Computed values

1. Pb6OTe5 [C2/m]: PBE ⟨d⟩ from the Te site to its 6 NNs 3.316 Å